Calculated properties

crystal & symmetry & functional & average distance between B and its 6 nearest neighbours [Å] \\
\hline
Hf$_{2}$Nb$_{4}$B$_{5}$ & C2, no. 5 & DFT (PBE) & 2.321 \\